Calculations on Ba3GeO5 (R3m) with r2SCAN meta-GGA yield a strongest Raman line of 747 cm-1, a strongest Raman line percent of area of 13, a strongest Raman line efficiency of 34 ×10⁻⁹ per cm per sr, a total Raman efficiency of 270 ×10⁻⁹ per cm per sr and a mean electronic permittivity of 3.40.

Calculations on conduction electrons in CdZnS2 (P-4m2) with r2SCAN with spin–orbit coupling yield a highest power factor over relaxation time (300 K) of 1.7 ×10¹⁰ W/(m K² s), a highest power factor over relaxation time (600 K) of 4.6 ×10¹⁰ W/(m K² s) and a highest power factor over relaxation time (900 K) of 8.3 ×10¹⁰ W/(m K² s).